Simulation summary

| compound | symmetry | method | result |
|---|---|---|---|
| Mo3Ni | Pm-3n, cubic | DFT-PBEsol | bulk modulus 271 GPa |
| WCo2 | Immm, orthorhombic | PBEsol+SOC | net magnetic moment μ 0.28 μB per atom |